Crystal & System & Method & Remark & Result \\
\hline
pristine am-Al2O3 surface & N atom (in C4H12NSi; bonded to 2 C and Si, and to Al of the surface) of reacted SiMe3(NMe2) (split into C4H12NSi (on Al and O) and CH3 (on Al)), coverage 0.90 per nm² & r2SCAN on r2SCAN+rVV10 geometries & one small patch, and a learned potential made the glass; other products may be lower & ground-state Bader charge of N -1.55 e; atoms-in-molecules (AIM) charge on N with the core vacancy present and its charge counted -1.34 e; Bader electron gain ΔN of the adsorbate in response to core ionization (overestimates the transferred charge) 0.12 \\
gaseous InMe3(PMe3) & name: trimethyl(trimethylphosphine)indium & binary-encounter-Bethe (BEB) theory on G0W0 levels//ωB97X-D3(BJ) & not checked against measurements & total ionization cross section at an incident electron energy of 10 eV 0.801 Å²; total ionization cross section at an incident electron energy of 12 eV 1.95 Å²; total ionization cross section at an incident electron energy of 15 eV 5.06 Å²; total ionization cross section at an incident electron energy of 20 eV 11.5 Å²; total ionization cross section at an incident electron energy of 30 eV 20.7 Å²; total ionization cross section at an incident electron energy of 50 eV 27.6 Å² \\